DFT results

OH-terminated amorphous Al$_2$O$_3$ (7.2 OH nm⁻²), reaction O-H* + Mo(NtBu)2(NMe2)2 → O-Mo(NtBu)2(NMe2)* + HNMe2 (Mo(NtBu)2(NMe2)2 = bis(tert-butylimido)bis(dimethylamido)molybdenum) at a full inhibitor layer of (dimethylamino)trimethylsilane (bound by SiMe3(NMe2) + H* → SiC3H9* + C2H7N; 2.7 per nm²), less one molecule per cell,, lateral cell area: 1.11 nm²
functional: HSE06-D3(BJ)//r2SCAN+rVV10
remark: not checked against measurements; crowded by its periodic images; from a constrained structure, not a true saddle; one patch of a glass that a learned potential made; the slab has a lower form; the true top may be higher
activation barrier from the adsorbed state: 0.92 eV

MoCl$_5$ adsorbed on the bare (0001) facet of Co, adsorbed without dissociation, 1.19/nm²
functional: rev-vdW-DF2
remark: at best metastable, as a reacted form is lower in r2SCAN+rVV10
length of the shortest adsorbate-to-surface Mo-Co bond: 2.43 Å